Simulation summary

When wurtzite AlN with B on 8.33% of the cation sites and Gd on 8.33% of the cation sites (stress-free, one quasi-random Al40B4Gd4N48 cell) is calculated with r2SCAN meta-GGA, the longitudinal bulk acoustic wave velocity along the c axis, open circuit is 9.48 km/s. We ran DFT (PBEsol) on wurtzite ZnO co-doped with Li (25% of cation sites) and Al (25% of cation sites) (cell and ions relaxed to zero stress, single Zn24Li12Al12O48 SQS cell) (remark: not checked against measurements) and found that its longitudinal bulk acoustic wave velocity along the c axis, open circuit is 6.62 km/s. When wurtzite AlN doped with 33.3% Gd on the cation sites ((0001) layer biaxially strained by +2%, one Al32Gd16N48 quasirandom cell, no configurational averaging) is calculated with r2SCAN+rVV10 (remark: not checked against measurements), the longitudinal bulk acoustic wave velocity along the c axis, open circuit is 6.87 km/s. When wurtzite AlN doped with 16.7% Gd on the cation sites ((0001) layer biaxially strained by -3%, one Al40Gd8N48 quasirandom cell, no configurational averaging) is calculated with DFT-LDA (remark: not checked against measurements), the longitudinal bulk acoustic wave velocity along the c axis, open circuit is 8.68 km/s. We ran DFT (PBEsol) on wurtzite AlN doped with 16.7% Lu on the cation sites ((0001) layer biaxially strained by +1%, one Al40Lu8N48 quasirandom cell, no configurational averaging) (remark: not checked against measurements) and found that its longitudinal bulk acoustic wave velocity along the c axis, open circuit is 7.79 km/s. When wurtzite Al0.67Sc0.33N with Si on 4.17% of the cation sites and C on 4.17% of the anion sites (stress-free, one quasi-random Al30Sc16Si2C2N46 cell) is calculated with r2SCAN+rVV10, the longitudinal bulk acoustic wave velocity along the c axis, open circuit is 8.93 km/s. We ran DFT (PBEsol) on wurtzite AlN doped with 8.33% Gd on the cation sites ((0001) layer biaxially strained by +3%, one Al44Gd4N48 quasirandom cell, no configurational averaging) (remark: not checked against measurements) and found that its longitudinal bulk acoustic wave velocity along the c axis, open circuit is 8.78 km/s. We ran DFT-LDA on AlN (wurtzite, P6_3mc) ((0001) epitaxial film, in-plane biaxial strain +2%) (remark: not checked against measurements) and found that its longitudinal bulk acoustic wave velocity along the c axis, open circuit is 10.48 km/s. We ran DFT-LDA on wurtzite AlN with Mg on 16.7% of the cation sites and Zr on 16.7% of the cation sites (stress-free, one quasi-random Al32Mg8Zr8N48 cell) and found that its longitudinal bulk acoustic wave velocity along the c axis, open circuit is 8.49 km/s. We ran r2SCAN+rVV10 on wurtzite GaN with Zn on 12.5% of the cation sites and Si on 12.5% of the cation sites (stress-free, one quasi-random Ga36Zn6Si6N48 cell) (remark: not checked against measurements) and found that its longitudinal bulk acoustic wave velocity along the c axis, open circuit is 8.26 km/s. We ran DFT (PBEsol) on w-Al0.75Sc0.25N with mutually compensating cation and nitrogen vacancies (2.08% and 2.08% of the respective sublattices) (cell and ions relaxed to zero stress, single Al35Sc12N47 SQS cell) and found that its longitudinal bulk acoustic wave velocity along the c axis, open circuit is 8.53 km/s. We ran r2SCAN meta-GGA on wurtzite GaN with Zn on 16.7% of the cation sites and Zr on 16.7% of the cation sites ((0001) film at +2% biaxial strain, one quasi-random Ga32Zn8Zr8N48 cell) (remark: not checked against measurements) and found that its longitudinal bulk acoustic wave velocity along the c axis, open circuit is 6.76 km/s. When wurtzite AlN co-doped with Ca (16.7% of cation sites) and Si (16.7% of cation sites) ((0001) layer biaxially strained by +2%, one Al32Ca8Si8N48 quasirandom cell, no configurational averaging) is calculated with DFT (PBEsol) (remark: not checked against measurements), the longitudinal bulk acoustic wave velocity along the c axis, open circuit is 9.24 km/s. We ran DFT (PBEsol) on w-AlN with 41.7% Sc on the cation sublattice, ordered as complete columns parallel to c (unstrained Al28Sc20N48 supercell) and found that its longitudinal bulk acoustic wave velocity along the c axis, open circuit is 8.16 km/s. When wurtzite GaN doped with 16.7% Sc on the cation sites ((0001) layer biaxially strained by +3%, one Ga40Sc8N48 quasirandom cell, no configurational averaging) is calculated with DFT-LDA (remark: not checked against measurements), the longitudinal bulk acoustic wave velocity along the c axis, open circuit is 7.12 km/s. We ran HSE06 hybrid DFT on wurtzite GaN co-doped with Sr (12.5% of cation sites) and Ge (12.5% of cation sites) (cell and ions relaxed to zero stress, single Ga36Sr6Ge6N48 SQS cell) (remark: not checked against measurements) and found that its longitudinal bulk acoustic wave velocity along the c axis, open circuit is 7.22 km/s. We ran r2SCAN+rVV10 on wurtzite GaN doped with 33.3% Gd on the cation sites ((0001) layer biaxially strained by -1%, one Ga32Gd16N48 quasirandom cell, no configurational averaging) (remark: not checked against measurements) and found that its longitudinal bulk acoustic wave velocity along the c axis, open circuit is 5.95 km/s. When wurtzite AlN co-doped with Mg (8.33% of cation sites) and Ti (8.33% of cation sites) ((0001) layer biaxially strained by 0%, one Al40Mg4Ti4N48 quasirandom cell, no configurational averaging) is calculated with DFT-LDA (remark: not checked against measurements), the longitudinal bulk acoustic wave velocity along the c axis, open circuit is 9.99 km/s. We ran DFT (PBEsol) on wurtzite ZnO doped with 8.33% Ca on the cation sites ((0001) layer biaxially strained by -1%, one Zn44Ca4O48 quasirandom cell, no configurational averaging) (remark: not checked against measurements) and found that its longitudinal bulk acoustic wave velocity along the c axis, open circuit is 6.34 km/s. When O-substituted wurtzite Al0.75Sc0.25N (anion-site fraction 6.25%) with compensating cation vacancies (cation-site fraction 2.08%) ((0001) layer biaxially strained by -3%, one Al35Sc12N45O3 quasirandom cell, no configurational averaging) is calculated with r2SCAN meta-GGA (remark: not checked against measurements), the longitudinal bulk acoustic wave velocity along the c axis, open circuit is 10.00 km/s. We ran DFT-LDA on wurtzite Al0.67Sc0.33N co-doped with Mg (4.17% of cation sites) and Si (4.17% of cation sites) (cell and ions relaxed to zero stress, single Al28Sc16Si2Mg2N48 SQS cell) and found that its longitudinal bulk acoustic wave velocity along the c axis, open circuit is 8.44 km/s. When wurtzite Al0.83Sc0.17N doped with 16.7% In on the cation sites (cell and ions relaxed to zero stress, single Al32Sc8In8N48 SQS cell) is calculated with r2SCAN meta-GGA, the longitudinal bulk acoustic wave velocity along the c axis, open circuit is 8.65 km/s. We ran DFT (PBEsol) on wurtzite ZnO with Cd on 16.7% of the cation sites (stress-free, one quasi-random Zn40Cd8O48 cell) (remark: not checked against measurements; the gap is narrow, which makes responses unsure) and found that its longitudinal bulk acoustic wave velocity along the c axis, open circuit is 5.92 km/s. We ran DFT (PBEsol) on wurtzite AlN doped with 33.3% La on the cation sites ((0001) layer biaxially strained by -3%, one Al32La16N48 quasirandom cell, no configurational averaging) (remark: not checked against measurements) and found that its longitudinal bulk acoustic wave velocity along the c axis, open circuit is 6.90 km/s.